Calculated properties

Calculations on NbC(211) (Fm-3m) (15.6 Å slab, relaxed in the 1×1 cell, a cut that shares one atomic plane's atoms between the two sides, with C outermost on one side and Nb on the other, on the side cut with C outermost, for the outermost C atom) with DFT (r2SCAN) (remark: may depend on the slab's thickness; r2SCAN probably overstates the clean faces' magnetism) yield a vertical shift from the bulk lattice site (positive towards the vacuum) of -0.36 Å, an in-plane displacement from the bulk position of 1.91 Å, a Bader charge of -0.89 e and a minimum C-C distance of 1.327 Å.
With DFT (r2SCAN), we obtain for CaF2(111) (Fm-3m) (fluorite-type structure, 15.7 Å slab, relaxed in the 1×1 cell, cut between atomic planes 1.57 Å apart, with F outermost on both sides, for the outermost F atom) a vertical shift from the bulk lattice site (positive towards the vacuum) of 0.00 Å, an in-plane displacement from the bulk position of 0.00 Å, a Bader charge of -0.86 e and a closest F-Ca contact of 2.358 Å.
With DFT (PBEsol), we obtain for the ledge along [010] on the (100) surface terminated by the Al layer of RuAl (Pm-3m) (unreconstructed, one layer high, from the vicinal (501) surface with terraces 14.9 Å wide, second lowest-energy edge termination in PBEsol at midway chemical potentials, whose least coordinated atom is Al with 8 neighbours, with 0.5 fewer Al atoms per period than the crystal and its terraces would have, mean over the Al atoms with 9 neighbours within 3.09 Å) a displacement Δz from the ideal bulk site along the outward normal of the vicinal surface of -0.18 Å and a mean bond-length relaxation (d − d_bulk)/d_bulk of -2.6 %.
Calculations on NbAl3(110) (I4/mmm) (D022 structure, 16.3 Å slab, relaxed in the 1×1 cell, cut between atomic planes 1.35 Å apart, with Al outermost on one side and Nb and Al on the other, on the side cut with Al outermost, for the outermost Al atom) with DFT (r2SCAN) (remark: r2SCAN probably overstates the clean faces' magnetism) yield a vertical shift from the bulk lattice site (positive towards the vacuum) of -0.12 Å, an in-plane displacement from the bulk position of 0.01 Å, a Bader charge of -0.14 e and a minimum Al-Al distance of 2.614 Å.
Calculations on a kink in the {100}-microfaceted close-packed step (A step) on the (111) surface of Cu (Fm-3m) (non-reconstructed (9 7 13) vicinal model, 6.3 Å between kinks, 8.5 Å terraces, Cu site with CN = 6 for r_cut = 3.03 Å) with DFT (PBEsol) yield a displacement Δz from the ideal bulk site along the outward normal of the vicinal surface of -0.16 Å, a mean bond-length relaxation (d − d_bulk)/d_bulk of -2.9 % and an ε_d − E_F (occupied states only) of -2.34 eV.
Calculations on the ledge along [011] on the (100) surface terminated by the Al layer of NiAl (Pm-3m) (unreconstructed, one layer high, from the vicinal (3 -1 1) surface with terraces 6.1 Å wide, third lowest-energy edge termination in PBEsol at midway chemical potentials, whose least coordinated atom is Al with 4 neighbours, with 1 more Al atom per period than the crystal and its terraces would have, for the Al atom with 4 neighbours within 2.98 Å) with DFT (PBEsol) yield a displacement Δz from the ideal bulk site along the outward normal of the vicinal surface of -0.16 Å and a mean bond-length relaxation (d − d_bulk)/d_bulk of -3.9 %.
Calculations on the surface step with line direction [011] on the (100) plane of Ir (Fm-3m) (unreconstructed monatomic step, vicinal (3 -1 1) surface, terrace width 4.1 Å, Ir atom with coordination number 10 (cutoff 3.25 Å)) with DFT (PBEsol) yield a displacement Δz from the ideal bulk site along the outward normal of the vicinal surface of 0.06 Å, a mean bond-length relaxation (d − d_bulk)/d_bulk of -0.3 % and an ε_d − E_F (occupied states only) of -3.36 eV.
With DFT (r2SCAN), we obtain for Mo(111) (Im-3m) (slab thickness 15.5 Å, relaxed 1×1 surface cell, interlayer spacing at the cut 0.91 Å, Mo at a depth of 0.71 Å from the outermost atom) a vertical shift from the bulk lattice site (positive towards the vacuum) of -0.08 Å, an in-plane displacement from the bulk position of 0.00 Å, a Bader charge of -0.16 e and a minimum Mo-Mo distance of 2.614 Å.